With HSE, we obtain for the N–O complex (NB–ON) in hexagonal boron nitride (at the measured lattice, charge 0, spin 1/2, about Cs symmetry, nucleus: B with 1 O at 1.37 Å and 2 N at 1.43 to 1.45 Å, 2.9 Å from the atom with the most spin, mean of 2 alike) (remark: in a test radical the isotropic part was over 25% off the all-electron value) an isotropic ¹¹B hyperfine coupling constant of -0.12 MHz and a ¹¹B anisotropic hyperfine constant b (A∥ = a + 2b) of 0.68 MHz.
Calculations on the aqueous conversion of [Zr(H3SiO4)(OH)2(H2O)3]⁺ (distorted octahedral, singlet, ligand bound by 1 O, protonated at O ×3) to [Zr(H3SiO4)(OH)2(H2O)4]⁺ (pentagonal bipyramidal, singlet, ligand bound by 1 O, protonated at O ×3) (balanced by liquid water; ligand, in any protonation state: silicate) with r²SCAN-D4/SMD//B3LYP-D4 with no outer waters (remark: not checked against measurements) yield a change in standard Gibbs free energy at 25 °C of 32.0 kJ/mol.
With r²SCAN+rVV10 on rev-vdW-DF2 geometries, we obtain for an ordered monolayer of the carboxylic acid C11H5F17O2 (R-COOH → RCOO* + ½ H2, R = 1H,1H,2H,2H-perfluorodecyl) on bare Cu(110) (3.72 molecules per nm², 2 per cell) (remark: this kind of calculation missed its lab check; such changes were mostly too negative; a thicker slab binds a little more weakly) a work function shift relative to the uncoated surface of 1.41 eV.
Calculations on the decomposition of surface-bound N2H4 to surface-bound NH2NH and H on Ir(211) with 12.8 coadsorbed F atoms per nm² (1.09 nm² cell) with r²SCAN+rVV10//rev-vdW-DF2 (remark: the same calculation in rev-vdW-DF2 missed its lab check on clean surfaces' barriers; any barrier to entering the layer is left out) yield a transition-state energy relative to the gas-phase reactant of -1.86 eV.
With LAK on r²SCAN geometries, we obtain for an O atom (bonded to 3 In and 1 Zn; 3.56 Å from the defect) at interstitial H (charge +1; as a hydroxyl; nearest metals In at 2.6 Å, In at 2.7 Å, In at 2.8 Å, Zn at 3.0 Å and In at 3.1 Å) in amorphous indium zinc oxide with an atomic In:Zn ratio of 1:1 (remark: such values missed their lab check; a learned potential made the glass) a nuclear quadrupole coupling constant C_Q of ¹⁷O of -1.95 MHz.
Calculations on a single Hf adatom on one-layer MoTe2 with r²SCAN+rVV10 (remark: this method missed its lab check on barriers; the adatom is metastable, as it's lower once it enters or rearranges the surface) yield an adatom migration barrier for hopping in the most favorable direction of 0.597 eV.
Calculations on Mn on In's site at the intrinsic stacking fault on (111) in cubic InAs (indium monoarsenide) (No. 216) (charge -1) with r²SCAN (VASP) yield a m_Mn at the fault-plane nearest site of 4.28 μ_B and a magnetic moment of the manganese atom at a site remote from the fault plane of 4.28 μ_B.
With r²SCAN+rVV10//rev-vdW-DF2, we obtain for adsorbed HI splitting into H* and I* on the Al/Rh-terminated RhAl (110) facet precovered with 4.9 I per nm² (1.01 nm² cell) (remark: not checked against measurements; an adsorbed state may be short-lived) a reaction energy for separately adsorbed reactants and products of -1.22 eV.
Calculations on a Zn atom (bonded to 4 O; 2.45 Å from the defect) at interstitial H (charge -1; as a hydroxyl; nearest metals Ga at 2.3 Å, Zn at 2.4 Å, Ga at 2.6 Å, Ga at 2.7 Å and Zn at 2.8 Å) in amorphous gallium zinc oxide with an atomic Ga:Zn ratio of 1:2 with r²SCAN (remark: such values missed their lab check; a learned potential made the glass; it may ionize in a larger cell; metals trap two of the electrons, and in HSE06 such forms are almost never as stable as charge +1) yield a ⁶⁷Zn quadrupolar coupling constant C_Q of -22.0 MHz and a ηQ of 0.56.
With detailed balance with unit sticking on RPBE//rev-vdW-DF2, we obtain for AlH(CH3)Cl adsorbed on Al-terminated NiAl(100) (remark: the same calculation in rev-vdW-DF2 missed its lab check on binding energies) a log10(kd/s⁻¹) for desorption at 200 °C of -1.5, a log10(kd/s⁻¹) for desorption at 300 °C of 1.8 and a log10(kd/s⁻¹) for desorption at 400 °C of 4.0.
With optB88-vdW//rev-vdW-DF2, we obtain for cyclo[CH(O)CHCHCHCHCH] adsorbed on Rh(100) (remark: the same calculation in rev-vdW-DF2 missed its lab check) a formation energy (gas-phase references: H2O, CH4, H2) of 4.89 eV.
With DD-PBE0 + transition-state theory with r²SCAN prefactors, we obtain for interstitial H in amorphous In2O3 (in cells of 150 atoms) (150-atom sample no. 5) (remark: a learned potential made the glass; the activation energy is too high, to judge by measurements on In-Ga-Zn oxides) an activation energy for defect diffusion (charge +1, 100–400 °C) of 1.19 eV and a log10 of the frequency factor D0 for diffusion in cm²/s, charge +1, 100–400 °C of -0.7.